Computed values

Crystal; Symmetry; Functional; Remark; Sn4S5Se3–Sn4S5Te3 mixing energy (R3m endmembers as reference) [meV/atom]
Sn4S5TeSe2; Cm; rVV10; doubtful: it includes the strain energy of another functional's geometry; 3.328